CaV₂O₅ (Pmmn), Ir on the vanadium site (Ir_V), 1 in 8 by DD-RSH-CAM (remark: doubtful: the run may have ended in a false, metastable or unconverged electronic or spin state) => calculated maximum bandgap in the neighbourhood of the Fermi energy 1.811 eV, calculated energy gap between occupied and unoccupied states 1.811 eV, highest spin magnetic moment among all atomic sites 0.847 μB